Q: What does r2SCAN ΔSCF give for a Hf dopant on a La site paired with a Sr dopant on a La site (HfLa–SrLa) in A-lanthanum(III) oxide (charge -2, on the O site with 4 La at 2.37 to 2.45 Å, atom: Sr with 7 O at 2.42 to 3.01 Å, part of the defect) (remark: such values missed their lab check, which had only other elements; less sure, as charge may have moved towards the hole)?
A: The Sr 3d core-level shift with respect to Sr_La in the -1 charge state is 0.10 eV and the final-state component of the Sr 3d CLS (vs. Sr_La with q = -1) is -0.04 eV.

Task: estimate the PBEsol ΔSCF on r2SCAN geometries result for a F dopant on an O site paired with a Mg dopant on a Ti site (FO–MgTi) in antiferrodistortive strontium titanium oxide (charge -1, on the O site with 2 Ti at 1.96 Å and 4 Sr at 2.76 Å, atom: Sr with 1 F at 2.60 Å and 11 O at 2.66 to 2.87 Å, 2.6 Å from the defect) (remark: such values missed their lab check, which had only other elements).
Answer: ΔEB(Sr 3d) relative to the perfect crystal 0.18 eV